First-principles data

- gas-phase conversion of NiCl$_{2}$ to Ni(OOH)Cl via protonolysis by H$_{2}$O$_{2}$ with release of HCl: collision-limit rate theory on PW6B95-D3(BJ)//ωB97X-D3(BJ) (remark: the same calculation in ωB97M-V missed its lab check on rates; no saddle was found, and the real rate may be far lower) log10 of an upper limit on the rate constant (cm³ molecule⁻¹ s⁻¹) at 100 °C in the high-pressure limit -14.8, log10 of an upper limit on the rate constant (cm³ molecule⁻¹ s⁻¹) at 200 °C in the high-pressure limit -13.6, log10 of an upper limit on the rate constant (cm³ molecule⁻¹ s⁻¹) at 300 °C in the high-pressure limit -12.7, log10 of an upper limit on the rate constant (cm³ molecule⁻¹ s⁻¹) at 400 °C in the high-pressure limit -12.1
- the gas-phase protolysis Sn(N(CH3)2)4 + HCOOH → Sn(N(CH3)2)3(HCOO) + HN(CH3)2: collision theory for hard spheres 5 Å across (remark: not checked against measurements; no saddle was found, and the real rate may be far lower) log10 of an upper limit on the rate constant (cm³ molecule⁻¹ s⁻¹) at 100 °C in the high-pressure limit -9.5, log10 of an upper limit on the rate constant (cm³ molecule⁻¹ s⁻¹) at 200 °C in the high-pressure limit -9.4, log10 of an upper limit on the rate constant (cm³ molecule⁻¹ s⁻¹) at 300 °C in the high-pressure limit -9.4, log10 of an upper limit on the rate constant (cm³ molecule⁻¹ s⁻¹) at 400 °C in the high-pressure limit -9.3
- the gas-phase protolysis TaH3F2 + H2 → TaH4F + HF: collision-limit rate theory on CCSD(T)//ωB97X-D3(BJ) (remark: the same calculation in ωB97M-V missed its lab check on rates; no saddle was found, and the real rate may be far lower) log10 of an upper limit on the rate constant (cm³ molecule⁻¹ s⁻¹) at 100 °C in the high-pressure limit -38.7, log10 of an upper limit on the rate constant (cm³ molecule⁻¹ s⁻¹) at 200 °C in the high-pressure limit -32.0, log10 of an upper limit on the rate constant (cm³ molecule⁻¹ s⁻¹) at 300 °C in the high-pressure limit -27.7, log10 of an upper limit on the rate constant (cm³ molecule⁻¹ s⁻¹) at 400 °C in the high-pressure limit -24.6
- gas-phase ligand exchange Ni(Me-amd)2 + BH3 → NiH(Me-amd) + BH2N(C(CH3)(NCH3))(CH3), Me-amd: N,N'-dimethylacetamidinate: collision theory for hard spheres 5 Å across (remark: not checked against measurements; no saddle was found, and the real rate may be far lower; one step's saddle wasn't found in DFT; needs a change of spin, so may be far slower; the pair may be trapped as a complex) log10 of the upper limit to the high-pressure rate constant (cm³ molecule⁻¹ s⁻¹) for the triplet pathway at 100 °C -9.2, log10 of the upper limit to the high-pressure rate constant (cm³ molecule⁻¹ s⁻¹) for the triplet pathway at 200 °C -9.2, log10 of the upper limit to the high-pressure rate constant (cm³ molecule⁻¹ s⁻¹) for the triplet pathway at 300 °C -9.1, log10 of the upper limit to the high-pressure rate constant (cm³ molecule⁻¹ s⁻¹) for the triplet pathway at 400 °C -9.1
- gas-phase insertion reaction of SiF$_{2}$ with ScBr$_{3}$ giving Sc(SiBrF$_{2}$)Br$_{2}$: collision-limit rate theory on PW6B95-D3(BJ)//ωB97X-D3(BJ) (remark: the same calculation in ωB97M-V missed its lab check on rates; no saddle was found, and the real rate may be far lower; a species has a lower isomer; one step's saddle wasn't found in DFT; may be far slower at low pressure; the bond is only partly broken in the product) log10 of an upper limit on the rate constant (cm³ molecule⁻¹ s⁻¹) at 100 °C in the high-pressure limit -9.5, log10 of an upper limit on the rate constant (cm³ molecule⁻¹ s⁻¹) at 200 °C in the high-pressure limit -9.5, log10 of an upper limit on the rate constant (cm³ molecule⁻¹ s⁻¹) at 300 °C in the high-pressure limit -9.4, log10 of an upper limit on the rate constant (cm³ molecule⁻¹ s⁻¹) at 400 °C in the high-pressure limit -9.4
- gas-phase ligand exchange between ZrCl$_{4}$ and Ga(CH$_{3}$)$_{3}$ to form Zr(CH$_{3}$)Cl$_{3}$ and Ga(CH$_{3}$)$_{2}$Cl: collision-limit rate theory on PBE0-D3(BJ)//ωB97X-D3(BJ) (remark: not checked against measurements; no saddle was found, and the real rate may be far lower) log10 of an upper limit on the rate constant (cm³ molecule⁻¹ s⁻¹) at 100 °C in the high-pressure limit -13.3, log10 of an upper limit on the rate constant (cm³ molecule⁻¹ s⁻¹) at 200 °C in the high-pressure limit -12.2, log10 of an upper limit on the rate constant (cm³ molecule⁻¹ s⁻¹) at 300 °C in the high-pressure limit -11.5, log10 of an upper limit on the rate constant (cm³ molecule⁻¹ s⁻¹) at 400 °C in the high-pressure limit -11.0
- the gas-phase protolysis Al(CH3O)2Cl + CH3OH → Al(CH3O)3 + HCl: collision-limit rate theory on r²SCAN-D4//ωB97X-D3(BJ) (remark: the same calculation in ωB97M-V missed its lab check on rates; no saddle was found, and the real rate may be far lower) log10 of an upper limit on the rate constant (cm³ molecule⁻¹ s⁻¹) at 100 °C in the high-pressure limit -14.1, log10 of an upper limit on the rate constant (cm³ molecule⁻¹ s⁻¹) at 200 °C in the high-pressure limit -13.3, log10 of an upper limit on the rate constant (cm³ molecule⁻¹ s⁻¹) at 300 °C in the high-pressure limit -12.8, log10 of an upper limit on the rate constant (cm³ molecule⁻¹ s⁻¹) at 400 °C in the high-pressure limit -12.4
- gas-phase conversion of HfH$_{3}$Cl to HfH$_{4}$ via protonolysis by H$_{2}$ with release of HCl: collision-limit rate theory on PBE0-D3(BJ)//ωB97X-D3(BJ) (remark: the same calculation in ωB97M-V missed its lab check on rates; no saddle was found, and the real rate may be far lower) log10 of an upper limit on the rate constant (cm³ molecule⁻¹ s⁻¹) at 100 °C in the high-pressure limit -38.5, log10 of an upper limit on the rate constant (cm³ molecule⁻¹ s⁻¹) at 200 °C in the high-pressure limit -32.2, log10 of an upper limit on the rate constant (cm³ molecule⁻¹ s⁻¹) at 300 °C in the high-pressure limit -28.2, log10 of an upper limit on the rate constant (cm³ molecule⁻¹ s⁻¹) at 400 °C in the high-pressure limit -25.3